Calculated properties

When the reaction Y-O + HF → Y-F + H-O of one molecule with one Y-O bond in Y2O3 glass (at one 2.21 Å bond picked as typical, with the attacked Y bonded to 6 O, and the leaving O to 4 Y at angles of 94°, 106° and 132° to the bond, in the product) is calculated with r²SCAN+rVV10 (remark: a learned potential made the glass; other bonds change too; the molecule falls apart with no barrier; the attacked bond doesn't fully break), the distance from the attacked Y to the leaving O is 2.37 Å, the distance from the attacked Y to the molecule's F is 2.46 Å, the distance from the molecule's F to the transferred H is 3.55 Å and the distance from the leaving O to the transferred H is 0.98 Å.